Computed values

At the r2SCAN meta-GGA level, an H atom (neighbours Zn at 1.78 Å (which has 4 O), In at 1.85 Å (5 O); nearest O at 2.27 and 2.36 Å) at an O vacancy with one H 2.3 Å away (charge -1; as H on metal; the missing O was bonded to 1 In, 2 Ga and 1 Zn; the metals nearest to the vacant site are Ga at 1.6 Å, In at 1.7 Å, Ga at 2.5 Å, Zn at 2.6 Å and In at 3.7 Å) in amorphous In-Ga-Zn oxide (In:Ga:Zn = 1:2:1) (remark: such values missed their lab check, which had only other elements; a learned potential made the glass; metals trap two of the electrons, and in HSE06 such forms are almost never as stable as charge +1) shows a quadrupole coupling C_Q of ²H of 0.066 MHz and a field-gradient asymmetry η of 0.19.

At the r2SCAN meta-GGA level, an H atom (of a hydroxyl; nearest O at 0.987 and 1.84 Å; its O has Ga at 2.02 Å (which has 6 O), Zn at 2.08 Å (4 O)) at interstitial H (charge +1; as a hydroxyl; nearest metals Zn at 2.3 Å, Ga at 2.5 Å, Ga at 2.6 Å, In at 2.6 Å and In at 2.9 Å) in amorphous multicomponent oxide with In, Ga and Zn cations in a mole ratio of 2:1:3 (remark: such values missed their lab check, which had only other elements; a learned potential made the glass) shows a quadrupole coupling C_Q of ²H of 0.226 MHz and a field-gradient asymmetry η of 0.03.

According to HSE06 on r2SCAN geometries, an H atom (of a hydroxyl; nearest O at 0.977 and 1.96 Å; its O has Zn at 1.98 Å (which has 3 O), Zn at 2.00 Å (4 O)) at interstitial H (charge -1; as a hydroxyl; nearest metals Zn at 2.2 Å, Zn at 2.5 Å, Ga at 2.5 Å, Ga at 2.7 Å and Ga at 2.7 Å) in amorphous Ga-Zn oxide (Ga:Zn = 2:1) (remark: such values missed their lab check, which had only other elements; a learned potential made the glass; the structure isn't a minimum in HSE06; metals trap two of the electrons; includes a lasting rearrangement of the glass) has a quadrupole coupling C_Q of ²H of 0.258 MHz and a field-gradient asymmetry η of 0.06.

At the HSE06 on r2SCAN geometries level, an H atom (neighbours In at 1.79 Å (which has 5 O), Ga at 1.97 Å (4 O), Zn at 2.00 Å (4 O); nearest O at 2.16 and 2.42 Å) at interstitial H (charge -1; as H on metal; nearest metals In at 1.8 Å, Ga at 2.0 Å, Zn at 2.0 Å, Ga at 2.8 Å and Ga at 3.1 Å) in amorphous multicomponent oxide with In, Ga and Zn cations in a mole ratio of 3:2:1 (remark: such values missed their lab check, which had only other elements; a learned potential made the glass; usually not the lowest form at this charge) shows a quadrupole coupling C_Q of ²H of 0.053 MHz and a field-gradient asymmetry η of 0.60.

At the r2SCAN meta-GGA level, an H atom (neighbours Zn at 1.72 Å (which has 4 O), Ga at 1.78 Å (4 O); nearest O at 2.57 and 2.66 Å) at an O vacancy holding two H (charge +2; as one H on metal and a hydroxyl; the missing O was bonded to 1 In, 1 Ga and 1 Zn; nearest metals Ga at 2.1 Å, Zn at 2.2 Å, In at 2.7 Å, Ga at 2.8 Å and Zn at 3.1 Å) in amorphous In-Ga-Zn oxide (In:Ga:Zn = 1:4:1) (remark: such values missed their lab check, which had only other elements; a learned potential made the glass) shows a quadrupole coupling C_Q of ²H of 0.054 MHz and a field-gradient asymmetry η of 0.32.

According to LAK on r2SCAN geometries, an H atom (neighbours Zn at 1.64 Å (which has 4 O), In at 1.86 Å (4 O); nearest O at 2.44 and 2.53 Å) at interstitial H (charge -1; as H on metal; nearest metals Zn at 1.6 Å, In at 1.9 Å, Ga at 2.8 Å, In at 2.9 Å and Ga at 3.0 Å) in amorphous multicomponent oxide with In, Ga and Zn cations in a mole ratio of 4:1:1 (remark: such values missed their lab check, which had only other elements; a learned potential made the glass; usually not the lowest form at this charge; includes a lasting rearrangement of the glass) has a quadrupole coupling C_Q of ²H of 0.053 MHz and a field-gradient asymmetry η of 0.76.

At the LAK on r2SCAN geometries level, an H atom (neighbours Zn at 1.58 Å (which has 3 O); nearest O at 2.62 and 2.66 Å) at interstitial H (charge -1; as H on metal; nearest metals Zn at 1.6 Å, In at 2.6 Å, Zn at 2.7 Å, Ga at 3.1 Å and Zn at 3.1 Å) in amorphous In-Ga-Zn oxide (In:Ga:Zn = 5:1:6) (remark: such values missed their lab check, which had only other elements; a learned potential made the glass; usually not the lowest form at this charge; includes a lasting rearrangement of the glass) shows a quadrupole coupling C_Q of ²H of 0.063 MHz and a field-gradient asymmetry η of 0.14.

At the r2SCAN meta-GGA level, an H atom (neighbours Ga at 1.57 Å (which has 3 O); nearest O at 2.39 and 2.50 Å) at interstitial H (charge -1; as H on metal; nearest metals Ga at 1.6 Å, Ga at 2.2 Å, Ga at 2.6 Å, In at 2.8 Å and Ga at 3.1 Å) in amorphous In-Ga oxide (In:Ga = 1:2) (remark: such values missed their lab check, which had only other elements; a learned potential made the glass; usually not the lowest form at this charge) shows a quadrupole coupling C_Q of ²H of 0.075 MHz and a field-gradient asymmetry η of 0.20.

At the r2SCAN meta-GGA level, an H atom (neighbours Ga at 1.67 Å (which has 3 O), Zn at 1.69 Å (3 O); nearest O at 2.55 and 2.55 Å) at interstitial H (charge -1; as H on metal; nearest metals Ga at 1.7 Å, Zn at 1.7 Å, Ga at 2.5 Å, In at 3.5 Å and In at 3.6 Å) in amorphous In-Ga-Zn oxide (In:Ga:Zn = 2:3:1) (remark: such values missed their lab check, which had only other elements; a learned potential made the glass; usually not the lowest form at this charge; includes a lasting rearrangement of the glass) shows a quadrupole coupling C_Q of ²H of 0.080 MHz and a field-gradient asymmetry η of 0.27.

At the LAK on r2SCAN geometries level, an H atom (neighbours Ga at 1.63 Å (which has 4 O), Ga at 2.08 Å (4 O); nearest O at 2.34 and 2.38 Å) at an O vacancy holding one H (charge -1; as H on metal; the missing O was bonded to 2 Ga and 2 Zn; nearest metals Zn at 1.6 Å, Ga at 1.8 Å, Ga at 2.1 Å, Zn at 2.2 Å and Ga at 3.2 Å) in amorphous Ga-Zn mixed oxide with a molar Ga-to-Zn ratio of 5:1 (remark: such values missed their lab check, which had only other elements; a learned potential made the glass; metals trap two of the electrons) shows a quadrupole coupling C_Q of ²H of 0.055 MHz and a field-gradient asymmetry η of 0.39.

At the HSE06 on r2SCAN geometries level, an H atom (neighbours Zn at 1.65 Å (which has 3 O), Zn at 1.78 Å (3 O); nearest O at 2.70 and 2.90 Å) at an O vacancy holding one H (charge +1; as H on metal; the missing O was bonded to 1 In and 3 Zn; nearest metals Zn at 2.0 Å, Zn at 2.1 Å, In at 2.4 Å, Zn at 2.8 Å and Zn at 3.4 Å) in amorphous In-Zn oxide (In:Zn = 1:3) (remark: such values missed their lab check, which had only other elements; a learned potential made the glass; the sign means little, as η is near 1) shows a quadrupole coupling C_Q of ²H of -0.042 MHz and a field-gradient asymmetry η of 0.95.

At the LAK on r2SCAN geometries level, an H atom (neighbours Zn at 1.62 Å (which has 3 O), Zn at 1.67 Å (3 O); nearest O at 2.57 and 2.75 Å) at an O vacancy holding one H (charge -1; as H on metal; the missing O was bonded to 2 In and 2 Zn; nearest metals Zn at 2.1 Å, Zn at 2.2 Å, In at 2.5 Å, In at 2.5 Å and In at 3.2 Å) in amorphous In-Zn mixed oxide with a molar In-to-Zn ratio of 2:1 (remark: such values missed their lab check, which had only other elements; a learned potential made the glass; the structure isn't a minimum in HSE06; it may ionize in a larger cell; metals trap two of the electrons, and in HSE06 such forms are almost never as stable as charge +1; includes a lasting rearrangement of the glass) shows a quadrupole coupling C_Q of ²H of 0.056 MHz and a field-gradient asymmetry η of 0.78.

At the r2SCAN meta-GGA level, an H atom (neighbours Zn at 1.62 Å (which has 3 O), In at 2.12 Å (5 O), Zn at 2.21 Å (4 O); nearest O at 2.63 and 2.70 Å) at an O vacancy holding two H (charge 0; as two H on metals; the missing O was bonded to 2 In and 2 Zn; nearest metals Zn at 2.0 Å, In at 2.1 Å, Zn at 2.5 Å, In at 2.7 Å and In at 3.4 Å) in amorphous In-Zn oxide (In:Zn = 1:1) (remark: such values missed their lab check, which had only other elements; a learned potential made the glass; the structure isn't a minimum in HSE06) shows a quadrupole coupling C_Q of ²H of 0.055 MHz and a field-gradient asymmetry η of 0.12.

According to HSE06 on r2SCAN geometries, an H atom (neighbours Ga at 1.62 Å (which has 3 O), Zn at 1.94 Å (3 O); nearest O at 2.70 and 2.74 Å) at an O vacancy holding one H (charge -1; as H on metal; the missing O was bonded to 1 Ga and 3 Zn; nearest metals Ga at 1.8 Å, Zn at 2.1 Å, Zn at 2.2 Å, Zn at 2.8 Å and Zn at 3.2 Å) in amorphous Ga-Zn mixed oxide with a molar Ga-to-Zn ratio of 1:2 (remark: such values missed their lab check, which had only other elements; a learned potential made the glass; metals trap two of the electrons, and in HSE06 such forms are almost never as stable as charge +1) has a quadrupole coupling C_Q of ²H of 0.072 MHz and a field-gradient asymmetry η of 0.18.

According to HSE06 on r2SCAN geometries, an H atom (neighbours Ga at 1.56 Å (which has 3 O), Zn at 2.09 Å (4 O); nearest O at 2.52 and 2.67 Å) at interstitial H (charge -1; as H on metal; nearest metals Ga at 1.6 Å, Zn at 2.1 Å, Ga at 2.9 Å, Zn at 3.0 Å and Zn at 3.3 Å) in amorphous Ga-Zn mixed oxide with a molar Ga-to-Zn ratio of 1:1 (remark: such values missed their lab check, which had only other elements; a learned potential made the glass; usually not the lowest form at this charge) has a quadrupole coupling C_Q of ²H of 0.083 MHz and a field-gradient asymmetry η of 0.06.

According to r2SCAN meta-GGA, an H atom (neighbours Zn at 1.69 Å (which has 3 O), Zn at 1.74 Å (3 O); nearest O at 2.42 and 2.66 Å) at an O vacancy holding one H (charge -1; as H on metal; the missing O was bonded to 1 Ga and 3 Zn; nearest metals Ga at 1.6 Å, Zn at 1.7 Å, Zn at 2.1 Å, Zn at 2.2 Å and Zn at 3.0 Å) in amorphous Ga-Zn mixed oxide with a molar Ga-to-Zn ratio of 1:5 (remark: such values missed their lab check, which had only other elements; a learned potential made the glass; it may ionize in a larger cell; metals trap two of the electrons, and in HSE06 such forms are almost never as stable as charge +1) has a quadrupole coupling C_Q of ²H of 0.050 MHz and a field-gradient asymmetry η of 0.22.

At the HSE06 on r2SCAN geometries level, an H atom (of a hydroxyl; nearest O at 0.971 and 2.04 Å; its O has Ga at 1.87 Å (which has 5 O), Ga at 2.14 Å (5 O)) at interstitial H (charge -1; as a hydroxyl; nearest metals Ga at 2.3 Å, Ga at 2.8 Å, Ga at 2.8 Å, Ga at 2.8 Å and Ga at 3.2 Å) in amorphous In-Ga mixed oxide with a molar In-to-Ga ratio of 1:5 (remark: such values missed their lab check, which had only other elements; a learned potential made the glass; the structure isn't a minimum in HSE06; metals trap two of the electrons, and in HSE06 such forms are almost never as stable as charge +1) shows a quadrupole coupling C_Q of ²H of 0.285 MHz and a field-gradient asymmetry η of 0.07.

According to LAK on r2SCAN geometries, an H atom (neighbours Zn at 1.56 Å (which has 3 O), Zn at 1.93 Å (4 O), Zn at 2.07 Å (3 O); nearest O at 2.34 and 2.68 Å) at an O vacancy holding one H (charge -1; as H on metal; the missing O was bonded to 1 In and 3 Zn; nearest metals Zn at 1.6 Å, Zn at 1.9 Å, In at 2.1 Å, Zn at 2.5 Å and Zn at 3.1 Å) in amorphous In-Zn mixed oxide with a molar In-to-Zn ratio of 1:5 (remark: such values missed their lab check, which had only other elements; a learned potential made the glass; it may ionize in a larger cell; metals trap two of the electrons, and in HSE06 such forms are almost never as stable as charge +1) has a quadrupole coupling C_Q of ²H of 0.068 MHz and a field-gradient asymmetry η of 0.37.

According to HSE06 on r2SCAN geometries, an H atom (of a hydroxyl; nearest O at 0.987 and 1.78 Å; its O has Zn at 2.00 Å (which has 5 O), In at 2.15 Å (5 O)) at an O vacancy holding two H (charge +2; as one H on metal and a hydroxyl; the missing O was bonded to 2 In and 1 Zn; nearest metals Zn at 1.9 Å, In at 2.0 Å, In at 2.0 Å, In at 3.2 Å and Zn at 3.9 Å) in amorphous In-Zn mixed oxide with a molar In-to-Zn ratio of 1:2 (remark: such values missed their lab check, which had only other elements; a learned potential made the glass) has a quadrupole coupling C_Q of ²H of 0.227 MHz and a field-gradient asymmetry η of 0.01.

According to HSE06 on r2SCAN geometries, an H atom (neighbours In at 1.86 Å (which has 4 O), In at 2.06 Å (5 O), In at 2.33 Å (5 O); nearest O at 2.53 and 2.63 Å) at an O vacancy holding one H (charge +1; as H on metal; the missing O was bonded to 3 In; nearest metals In at 2.0 Å, In at 2.0 Å, In at 2.2 Å, Zn at 3.3 Å and In at 3.6 Å) in amorphous In-Zn mixed oxide with a molar In-to-Zn ratio of 5:1 (remark: such values missed their lab check, which had only other elements; a learned potential made the glass) has a quadrupole coupling C_Q of ²H of 0.056 MHz and a field-gradient asymmetry η of 0.28.

At the HSE06 on r2SCAN geometries level, an H atom (neighbours Ga at 1.64 Å (which has 3 O), In at 1.85 Å (3 O); nearest O at 2.69 and 2.73 Å) at an O vacancy holding one H (charge -1; as H on metal; the missing O was bonded to 1 In and 2 Ga; nearest metals Ga at 1.7 Å, In at 2.0 Å, Ga at 3.0 Å, Ga at 3.5 Å and Ga at 3.5 Å) in amorphous In-Ga mixed oxide with a molar In-to-Ga ratio of 1:1 (remark: such values missed their lab check, which had only other elements; a learned potential made the glass; it may ionize in a larger cell; metals trap two of the electrons, and in HSE06 such forms are almost never as stable as charge +1; includes a lasting rearrangement of the glass) shows a quadrupole coupling C_Q of ²H of 0.087 MHz and a field-gradient asymmetry η of 0.25.

According to LAK on r2SCAN geometries, an H atom (neighbours Zn at 1.88 Å (which has 4 O), In at 1.89 Å (4 O); nearest O at 2.73 and 3.15 Å) at two interstitial H from a split H2 (charge 0; as one H on metal and a hydroxyl; the metals nearest to either H are Zn at 1.9 Å, In at 1.9 Å, Ga at 2.4 Å, In at 2.5 Å and Zn at 3.2 Å) in InGaZnO₄ (amorphous, low density, 4.75 g/cm³) (remark: such values missed their lab check, which had only other elements; a learned potential made the glass) has a quadrupole coupling C_Q of ²H of 0.050 MHz and a field-gradient asymmetry η of 0.22.

At the LAK on r2SCAN geometries level, an H atom (neighbours In at 1.75 Å (which has 5 O), In at 2.08 Å (5 O); nearest O at 2.25 and 2.56 Å) at interstitial H (charge -1; as H on metal; nearest metals In at 1.8 Å, In at 2.1 Å, In at 2.8 Å, Ga at 3.1 Å and In at 3.2 Å) in amorphous In-Ga-Zn oxide (In:Ga:Zn = 2:1:1) (remark: such values missed their lab check, which had only other elements; a learned potential made the glass; usually not the lowest form at this charge) shows a quadrupole coupling C_Q of ²H of 0.067 MHz and a field-gradient asymmetry η of 0.24.

At the r2SCAN meta-GGA level, an H atom (neighbours Ga at 1.60 Å (which has 3 O), Ga at 1.74 Å (4 O); nearest O at 2.27 and 2.65 Å) at an O vacancy holding two H (charge +2; as one H on metal and a hydroxyl; the missing O was bonded to 3 Ga; nearest metals Ga at 1.8 Å, Ga at 1.9 Å, Ga at 2.3 Å, Ga at 3.0 Å and Ga at 3.7 Å) in am-Ga₂O₃ (remark: such values missed their lab check, which had only other elements; a learned potential made the glass) shows a quadrupole coupling C_Q of ²H of 0.098 MHz and a field-gradient asymmetry η of 0.23.